First-principles data

Mo, (310) slab by r²SCAN → vacuum work function 3.84 eV [measured: work function = 4.13 eV ((310) face, relative to emitter average, field emission)]
Ni₃Ge in No. 194, (10-10) slab, no spin by r²SCAN → vacuum work function 4.82 eV